Calculated properties

Task: estimate the r2SCAN result for the (100) surface of Zn2BeO3 (Cmc21).
Answer: γ_surf 1.2 J m-2

Task: estimate the RPBE result for a (001)-oriented surface of tetragonal ordered Hf0.8Zr0.2N (I4/m, tetragonal) (remark: on (001), O next to Hf, H to Hf and N).
Answer: DFT-RPBE H2O dissociation barrier relative to the adsorbed molecule 0.29 eV and RPBE transition-state energy for H2O dissociation -0.11 eV

Task: estimate the r2SCAN result for orthorhombic Ge2ON2 (Cmc21, orthorhombic).
Answer: G-modulus 66 GPa and E-modulus 157 GPa

Task: estimate the an optimally tuned hybrid with spin-orbit coupling result for MgSn2O5 (Cmcm).
Answer: calculated band gap 4.6 eV

Q: What does r2SCAN give for Y4AgSe3 (Cmmm)?
A: The G-modulus is 33 GPa and the E-modulus is 86 GPa.

Q: What does r2SCAN give for hexagonal V2RhC (P63/mmc, hexagonal)?
A: The bulk modulus K is 259 GPa.

Task: estimate the r2SCAN result for ZrNbCCl (R3m).
Answer: theoretical density 5.99 g/cm^3, atomisation energy per atom 6.19 eV per atom and density of states at the Fermi level 0.28 per eV per atom

Q: What does r2SCAN give for rhombohedral LaSc2Cu9 (R-3m, rhombohedral)?
A: The calculated band gap is 0.0 eV.

Q: What does r2SCAN+rVV10 give for Sc8Te (P-62m)?
A: The magnetic moment is 0.0 Bohr magnetons per atom.

Q: What does r2SCAN+U give for monoclinic zinc metavanadate (C2/c, monoclinic)?
A: The magnetic moment is 0.0 Bohr magnetons per atom.

Task: estimate the r2SCAN result for Ba2InO4 (I4/mmm).
Answer: maximum atomic magnetic moment μ_max 0.28 μB, spontaneous magnetization 0.10 T, abs((N_↑ − N_↓)/(N_↑ + N_↓)) at EF 100 % and E(lowest non-FM order) − E(FM) 5 meV per magnetic atom

Task: estimate the HSE06 result for In3GaSb4 (I-42m).
Answer: calculated min. direct gap 0.43 eV and calculated Eg^SOC 0.17 eV

Q: What does r2SCAN give for chalcopyrite-type BeSiP2?
A: The E_form is -0.5 eV per atom.

Q: What does r2SCAN give for AgPSe (Pnma)?
A: The bulk modulus K is 53 GPa.

Task: estimate the r2SCAN result for a (011)-oriented surface of orthorhombic La5Te3 (Pnma, orthorhombic).
Answer: γ_surf 0.5 J m-2

Task: estimate the r2SCAN result for hexagonal HfSe (P-6m2, hexagonal).
Answer: G-modulus 83 GPa and E-modulus 206 GPa